Computed values

Compound, Space group, Case, Method, Remark, Result
monoclinic zirconia, -, "substitutional indium on the zirconium site (InZr), charge 0, spin 1/2, about C1 symmetry, nucleus: O with 2 Zr at 2.02 to 2.15 Å and 1 In at 2.12 Å, 3.04 Å from the atom with the most spin", PBEsol on HSE06 geometries, "a lower, rearranged state exists", ¹⁷O Fermi contact term -1.61 MHz; A_dip(¹⁷O) (A∥ = A_iso + 2A_dip) -4.75 MHz; ¹⁷O quadrupolar coupling constant CQ -2.50 MHz; atomic spin population (Voronoi partitioning) 0.029 electrons
ferroelectric orthorhombic hafnium oxide, -, "substitutional scandium on the hafnium site adjacent to substitutional silicon on the hafnium site (ScHf–SiHf), charge 0, spin 1/2, about C1 symmetry, nucleus: O with 3 Hf at 2.01 to 2.22 Å, 2.77 Å from the atom with the most spin", hybrid DFT (HSE06), "a lower, rearranged state exists; the electron may be partly the host's own", ¹⁷O Fermi contact term -6.77 MHz; A_dip(¹⁷O) (A∥ = A_iso + 2A_dip) -5.58 MHz; ¹⁷O quadrupolar coupling constant CQ 1.82 MHz; asymmetry parameter of the electric-field-gradient (EFG) tensor 0.41; atomic spin population (Voronoi partitioning) 0.030 electrons; s contribution to the site's PAW-sphere spin magnetisation 0.001 electrons
α-alumina, -, "substitutional magnesium on the aluminum site adjacent to substitutional yttrium on the aluminum site (MgAl–YAl), charge 0, spin 1/2, about C1 symmetry, nucleus: O with 4 Al at 1.86 to 1.99 Å, 2.55 Å from the atom with the most spin", hybrid DFT (HSE06), -, ¹⁷O Fermi contact term -6.50 MHz; A_dip(¹⁷O) (A∥ = A_iso + 2A_dip) -8.44 MHz; ¹⁷O quadrupolar coupling constant CQ 1.90 MHz; asymmetry parameter of the electric-field-gradient (EFG) tensor 0.65; atomic spin population (Voronoi partitioning) 0.046 electrons; s contribution to the site's PAW-sphere spin magnetisation 0.001 electrons
β-Ga2O3, C2/m, "Al on Ga's site next to Li on Ga's site, charge 0, spin 1, on the Ga site with 4 O at a mean 1.84 Å and the Ga site with 6 O at a mean 2.00 Å, about C1 symmetry, nucleus: O with 2 Ga at 1.89 to 2.01 Å and 1 Li at 1.96 Å, with the most spin", DD-PBE0 on HSE06 geometries, -, ¹⁷O Fermi contact term -30.3 MHz; A_dip(¹⁷O) (A∥ = A_iso + 2A_dip) -63.7 MHz; ¹⁷O quadrupolar coupling constant CQ -12.6 MHz; atomic spin population (Voronoi partitioning) 0.834 electrons
hafnon (hafnium silicate), -, "substitutional fluorine on the oxygen site adjacent to a silicon antisite on the hafnium site (FO–SiHf), charge +2, spin 1/2, about C1 symmetry, nucleus: O with 1 Si at 1.67 Å and 1 Hf at 2.15 Å, with the most spin", DD-PBE0 on HSE06 geometries, -, ¹⁷O Fermi contact term -49.3 MHz; A_dip(¹⁷O) (A∥ = A_iso + 2A_dip) -118 MHz; ¹⁷O quadrupolar coupling constant CQ -13.0 MHz; atomic spin population (Voronoi partitioning) 0.761 electrons